Computed values

N5Nb4V (space group No. 166) by SCAN => DOS within ~0.2 eV of E_F 0.522 states/eV per atom
GeSbScTe4 (space group No. 119), +0.75% equibiaxial strain in (001) by PBE => cell volume per atom 31 Å³ per atom
CoFe2Ni2 (space group No. 107) by revTPSS => magnetization M 1.6 Bohr magnetons per atom
IrNiSi2 (space group Pmn21) by r2SCAN => longest Ir–neighbour distance in the first coordination sphere 2.896 Å